K2SnH6 (potassium tin hydride) [Fm-3m, #225]; HSE; calculated smallest valence-to-conduction band gap at the same k-point: 2.630 eV; harmonic mean of the directional hole effective masses: 0.870 m_e
Ba2Sc2P2N [I4/mmm]; r²SCAN (remark: doubtful: it relaxed to a cell whose proportions differ from the given one's by over 8%); single-crystal elastic constant C33: 14.52 GPa; single-crystal elastic constant C44: 3.39 GPa; VRH Poisson's ratio: 0.226; longitudinal sound velocity vl (polycrystalline): 3.788 km/s; S-wave velocity of the polycrystalline material: 2.254 km/s; Debye temperature from elastic wave velocities: 242.6 K
W2RhAl [I4/mmm]; GGA-PBEsol; lowest zone-center optical phonon frequency (negative if imaginary): 128.6 cm⁻¹
Ir3InAl2 [P4/mmm], on the lattice of Ni3InAl2; HSE; DOS within ~0.2 eV of EF: 0.142 states/eV per atom